DFT results

IrSiS [P2_1/c], temperature: 300
functional: Boltzmann equation in r2SCAN
r²SCAN-calculated mean κ_ph at room temperature: 29.6 W/m·K